First-principles data

heavily Zr-doped ZnO (P6₃mc) at a doping level of 5.9×10²⁰ cm⁻³ (1.39% of Zn replaced) (periodically doped with neutral impurities, r2SCAN cell parameters from before doping, excluding SOC) was studied in r2SCAN (remark: not checked against measurements), where its number of free electrons per dopant equals 2. Within r2SCAN, GaAs (F-43m) at a substitutional S doping level of 8.1×10²⁰ cm⁻³ (As-site dopant fraction x = 3.7%) (periodically doped with neutral impurities, r2SCAN cell parameters from before doping, excluding SOC) (remark: not checked against measurements) is found to have a number of free electrons per dopant of 1.